{"formula": "MnV2TeO7", "sg": "P-1", "xc": "r2SCAN meta-GGA", "calculated lowest direct bandgap [eV]": 0.93}